{"compound": "bare Si(100), with buckled dimers (p(2×2))", "system": "etch step CF4(g) → CF3 (on 1 Si) + F (on 1 Si) (CF4 breaking its C-F bond), 1.18 nm² cell", "method": "transition-state theory on HSE06-D3(BJ)//r2SCAN+rVV10", "remark": "not checked against measurements; a lower path may exist", "log10 of the rate of crossing the barrier in s⁻¹ (from the gas at 1 Torr, per free site, 25 °C)": -20.0, "log10 of the rate of crossing the barrier in s⁻¹ (from the gas at 1 Torr, per free site, 250 °C)": -10.1, "log10 of the rate of crossing the barrier in s⁻¹ (from the gas at 1 Torr, per free site, 600 °C)": -4.6, "log10 of the rate constant of crossing the barrier in s⁻¹ (from the adsorbed state, 25 °C)": -12.2, "log10 of the rate constant of crossing the barrier in s⁻¹ (from the adsorbed state, 250 °C)": -1.7}